First-principles data

When the reaction O-[C3H9Si]* + MoCl5 → O-MoCl4* + [C3H9Si]Cl at a full inhibitor layer of (dimethylamino)trimethylsilane (bound by SiMe3(NMe2) + H* → SiC3H9* + C2H7N; 2.5 per nm²) on α-cristobalite SiO<sub>2</sub>(101) with 4.9 Q³ silanols per nm² (1.63 nm² cell) is calculated with optB88-vdW//r²SCAN+rVV10 (remark: not checked against measurements), the reaction energy (from the separated reactants to the adsorbed products) is 0.08 eV and the reaction energy (from the separated reactants to the separated products) is 0.01 eV. We ran transition-state theory on HSE06-D3(BJ)//r²SCAN+rVV10 on tetrakis(dimethylamido)hafnium adsorbed on a full inhibitor layer of imidazole (bound by imidazole + OH* → C3H3N2* + H2O; 3.3 per nm²), less one molecule per cell, on amorphous HfO<sub>2</sub> surface with an OH density of 6.7 nm⁻² (1.19 nm² cell) (remark: not checked against measurements; a better pose may have been missed; one patch of a glass that a learned potential made; with estimated vibrations) and found that its Arrhenius activation energy of molecular desorption (250 °C) is 1.37 eV, its log10 of the rate constant of molecular desorption in s⁻¹ (150 °C) is 2.8, its log10 of the rate constant of molecular desorption in s⁻¹ (250 °C) is 5.9 and its log10 of the rate constant of molecular desorption in s⁻¹ (350 °C) is 8.0. We ran r²SCAN+rVV10 on the reaction [C2H5S]* + Ru(tmm)(CO)3 → [C2H5S]Ru(tmm)(CO)2* + CO (Ru(tmm)(CO)3 = tricarbonyl(trimethylenemethane)ruthenium) at a full inhibitor layer of diethyl sulfide (bound by Et2S → C2H5S* + C2H5*; 2.2 per nm²), less one molecule per cell, on TiN(100) (clean surface) (1.78 nm² cell) (remark: a spectator ligand has slipped on or left its metal; an unconfirmed saddle) and found that its reacting Ru-S distance at the transition state is 2.47 Å and its reacting Ru-C distance at the transition state is 2.77 Å. We ran r²SCAN+rVV10 on RuO4 adsorbed on bare Ru(10-10) (0.92 nm² cell) (remark: a bond of the adsorbed molecule is much longer than in the gas; r2SCAN+rVV10's magnetism here may be an artefact) and found that its molecular adsorption energy (negative if bound) is -7.76 eV. When the reaction Hf(NMe2)4 → Hf(NMe2)3* + NMe2* (Hf(NMe2)4 = tetrakis(dimethylamido)hafnium) at a full inhibitor layer of butanethiol (bound by BuSH → C4H9S* + ½ H2; 5.3 per nm²) on W(110) with a (2×1) overlayer of 0.5 ML O in threefold hollow sites (1.70 nm² cell, gas at 10 Pa) is calculated with transition-state theory on r²SCAN+rVV10 (remark: not checked against measurements; from a constrained structure, not a true saddle; with estimated vibrations), the log10 of the prefactor of the reaction from the adsorbed state in s⁻¹ (250 °C) is 8.1 and the log10 of the rate constant of the reaction from the adsorbed state in s⁻¹ (250 °C) is -53.9. We ran r²SCAN+rVV10 on the reaction [C4H7O2]* + HfCp(NMe2)3 → NMe2* + [C4H7O2]Hf(C5H5)(NMe2)2* (HfCp(NMe2)3 = (cyclopentadienyl)tris(dimethylamido)hafnium) at a full inhibitor layer of butanoic acid (bound by nPrCOOH → C4H7O2* + ½ H2; 6.1 per nm²), less one molecule per cell, on clean (111) surface of copper (1.48 nm² cell) (remark: not checked against measurements; a structure isn't fully relaxed; a surface atom is drawn up, over an unknown barrier; from a constrained structure, not a true saddle) and found that its transition-state energy (relative to the separated reactants) is 3.14 eV and its activation barrier (from the adsorbed state) is 3.75 eV. We ran transition-state theory on optB88-vdW//r²SCAN+rVV10 on the reaction AlCl3 → AlCl3* (between the inhibitors) at a full inhibitor layer of butanethiol (bound by BuSH → C4H9S* + ½ H2; 5.9 per nm²), less one molecule per cell, on clean (110) surface of molybdenum (1.54 nm² cell, gas at 10 Pa) (remark: not checked against measurements; from a constrained structure, not a true saddle; the top may be a constrained point on the way into the layer; with estimated vibrations) and found that its Arrhenius activation energy of the reaction from the adsorbed state (250 °C) is 0.60 eV, its log10 of the rate constant of the reaction from the adsorbed state in s⁻¹ (250 °C) is 7.1, its log10 of the reverse rate constant in s⁻¹ (250 °C) is -4.2 and its log10 of the reaction probability per collision (250 °C) is -4.3. When H2 adsorbed on β-Si3N4(0001) with 6.0 OH and 6.0 NH per nm², carrying the product of O-H* + MoCp2H2 → O-MoH(C5H5)2* + H2 (1.50 nm² cell, gas at 10 Pa) is calculated with transition-state theory on rev-vdW-DF2//r²SCAN+rVV10 (remark: not checked against measurements; the slab has a lower form), the log10 of the equilibrium fractional coverage by the intact molecule, ignoring reactions (250 °C) is -7.4.